Simulation summary

We ran DFT-PBEsol on tetragonal Cl₅K₂Ni (I4mm) and found that its polycrystalline shear modulus in the Voigt-Reuss-Hill approximation is 6.18 GPa, its Young's modulus E in the Hill approximation is 16.37 GPa, its c11 is 24.92 GPa, its c12 is 11.52 GPa, its c13 is 12.28 GPa and its c33 is 19.49 GPa.

We ran PET-OMat-S (machine-learned potential) on monoclinic ordered BeZnTe₀.₅S₁.₅ (Cm) and found that its polycrystalline shear modulus in the Voigt-Reuss-Hill approximation is 35.43 GPa, its Young's modulus E in the Hill approximation is 89.96 GPa, its Γ-point frequency of the computational cell's topmost phonon branch is 515.2 cm⁻¹, its mixing energy relative to BeZnTe₂ and BeZnS₂ in the R3m structure is 103.7 meV per atom, its isotropic Poisson ratio (VRH) is 0.270 and its longitudinal sound speed in the polycrystalline material is 5.303 km/s.

We ran PET-OMAD-S (machine-learned potential) on trigonal Cd₂HgSe₂Te (P3m1) and found that its polycrystalline shear modulus in the Voigt-Reuss-Hill approximation is 13.21 GPa, its Young's modulus E in the Hill approximation is 36.19 GPa, its c11 is 68.76 GPa, its c12 is 37.47 GPa, its c13 is 32.69 GPa and its c33 is 74.31 GPa.

When monoclinic As₂Cs₂Ga₂O (C2/m) is calculated with DFT-PBEsol, the polycrystalline shear modulus in the Voigt-Reuss-Hill approximation is 20.23 GPa, the Young's modulus E in the Hill approximation is 49.64 GPa, the isotropic Poisson ratio (VRH) is 0.227, the longitudinal sound speed in the polycrystalline material is 3.304 km/s and the polycrystalline shear wave velocity is 1.965 km/s.

We ran MACE-MPA-0 (machine-learned potential) on monoclinic Au₂Bi₂InSb (Cm) and found that its polycrystalline shear modulus in the Voigt-Reuss-Hill approximation is 6.18 GPa, its Young's modulus E in the Hill approximation is 17.84 GPa, its isotropic Poisson ratio (VRH) is 0.444, its longitudinal sound speed in the polycrystalline material is 2.414 km/s, its polycrystalline shear wave velocity is 0.769 km/s and its Debye temperature derived from elastic moduli is 86.08 K.

We ran rigid-ion Morse (force field) on trigonal Ca₂O₃Sr (P-3m1) and found that its polycrystalline shear modulus in the Voigt-Reuss-Hill approximation is 56.25 GPa, its Young's modulus E in the Hill approximation is 142.7 GPa, its c11 is 172.3 GPa, its c12 is 58.17 GPa, its c13 is 76.80 GPa and its c33 is 157.7 GPa.

When tetragonal C₄HfZr₄ (I4/m) is calculated with PET-MAD-S 1.6 (machine-learned potential), the polycrystalline shear modulus in the Voigt-Reuss-Hill approximation is 130.1 GPa, the Young's modulus E in the Hill approximation is 310.0 GPa, the c11 is 352.9 GPa, the c12 is 69.08 GPa, the c13 is 71.00 GPa and the c33 is 380.4 GPa.

We ran PET-OMat-S (machine-learned potential) on rhombohedral Al₂Pd₇Sr₃ (R-3m) and found that its polycrystalline shear modulus in the Voigt-Reuss-Hill approximation is 32.04 GPa, its Young's modulus E in the Hill approximation is 84.66 GPa, its c11 is 121.8 GPa, its c12 is 54.25 GPa, its c13 is 55.99 GPa and its c33 is 135.3 GPa.

We ran MACE-MPA-0 (machine-learned potential) on triclinic Ba₂Cd₂O₁₆SSe₃ (P1) and found that its polycrystalline shear modulus in the Voigt-Reuss-Hill approximation is 20.52 GPa, its Young's modulus E in the Hill approximation is 52.60 GPa, its Γ-point frequency of the computational cell's topmost phonon branch is 1029 cm⁻¹, its mixing energy relative to BaCdS₂O₈ and BaCdSe₂O₈ in the R-3 structure is 1.173 meV per atom, its isotropic Poisson ratio (VRH) is 0.282 and its longitudinal sound speed in the polycrystalline material is 3.802 km/s.

When Hf2Ta3VC6 (C2/m) is calculated with PET-OMat-S (machine-learned potential), the polycrystalline shear modulus in the Voigt-Reuss-Hill approximation is 179.7 GPa, the Young's modulus E in the Hill approximation is 440.4 GPa, the isotropic Poisson ratio (VRH) is 0.225, the longitudinal sound speed in the polycrystalline material is 6.366 km/s, the polycrystalline shear wave velocity is 3.791 km/s and the Debye temperature derived from elastic moduli is 556.5 K.

We ran MACE-MPA-0 (machine-learned potential) on triclinic FeGe₃ (P-1) and found that its polycrystalline shear modulus in the Voigt-Reuss-Hill approximation is 27.96 GPa, its Young's modulus E in the Hill approximation is 74.29 GPa, its isotropic Poisson ratio (VRH) is 0.328, its longitudinal sound speed in the polycrystalline material is 3.902 km/s, its polycrystalline shear wave velocity is 1.972 km/s and its Debye temperature derived from elastic moduli is 262.3 K.

We ran SevenNet-0 (machine-learned potential) on monoclinic Co₃La₂Pt₆Rh (C2/m) (remark: not the ground state) and found that its polycrystalline shear modulus in the Voigt-Reuss-Hill approximation is 48.77 GPa, its Young's modulus E in the Hill approximation is 132.5 GPa, its Γ-point frequency of the computational cell's topmost phonon branch is 235.6 cm⁻¹, its mixing energy relative to LaRh₂Pt₃ and LaCo₂Pt₃ in the Cmmm structure is -5.471 meV per atom, its isotropic Poisson ratio (VRH) is 0.359 and its longitudinal sound speed in the polycrystalline material is 4.054 km/s.

When orthorhombic As₂In₄NP (Pmm2) is calculated with GFN1-xTB (tight binding), the polycrystalline shear modulus in the Voigt-Reuss-Hill approximation is 10.83 GPa, the Young's modulus E in the Hill approximation is 30.55 GPa, the isotropic Poisson ratio (VRH) is 0.410, the empirical Vickers hardness estimate is 1.636 GPa, the longitudinal sound speed in the polycrystalline material is 3.549 km/s and the polycrystalline shear wave velocity is 1.387 km/s.

When MoFe2Co2 (P-1) is calculated with EAM (force field), the polycrystalline shear modulus in the Voigt-Reuss-Hill approximation is 70.22 GPa, the Young's modulus E in the Hill approximation is 186.8 GPa, the isotropic Poisson ratio (VRH) is 0.330, the longitudinal sound speed in the polycrystalline material is 5.597 km/s, the polycrystalline shear wave velocity is 2.821 km/s and the Debye temperature derived from elastic moduli is 408.5 K.

When monoclinic Ca₃Ga₄Ni₂ (C2/m) is calculated with PET-OMat-S (machine-learned potential), the polycrystalline shear modulus in the Voigt-Reuss-Hill approximation is 24.34 GPa, the Young's modulus E in the Hill approximation is 63.44 GPa, the isotropic Poisson ratio (VRH) is 0.303, the longitudinal sound speed in the polycrystalline material is 4.327 km/s, the polycrystalline shear wave velocity is 2.300 km/s and the Debye temperature derived from elastic moduli is 278.6 K.

When monoclinic Ca₃Cl₆Hg₃O₆Pb₂Sn (Cm) is calculated with MACE-MPA-0 (machine-learned potential), the polycrystalline shear modulus in the Voigt-Reuss-Hill approximation is 15.08 GPa, the Young's modulus E in the Hill approximation is 40.07 GPa, the Γ-point frequency of the computational cell's topmost phonon branch is 555.9 cm⁻¹, the mixing energy relative to CaPbHgO₂Cl₂ and CaSnHgO₂Cl₂ in the Cm structure is -3.580 meV per atom, the isotropic Poisson ratio (VRH) is 0.329 and the longitudinal sound speed in the polycrystalline material is 3.206 km/s.